Simulation summary

r2SCAN gives tetragonal WBe$_{12}$ (101) (I4/mmm) (a half layer of Be termination above Be and 4 Be and, on the other side, a half layer of Be termination above WBe$_4$) a γ$_{avg}$ of 2.50 J m-2 and an average isotropic surface stress (positive = tensile) of 1.8 N/m.